Simulation summary

HSE06@PBE gives a sheet of HfZrS4 (+0.8% uniaxial strain along a shortest lattice vector) a VBM depth below vacuum of 6.9 eV.
PBEsol predicts that a sheet of Mg4I5Br3 has a VBM depth below vacuum of 6.4 eV.
r2SCAN gives a 2D slab of Mo2Se3S (remark: doubtful) a VBM depth below vacuum of 5.9 eV.
PBEsol predicts that a 2D slab of PtSSe (-3% biaxial strain in its plane) has a VBM depth below vacuum of 5.8 eV.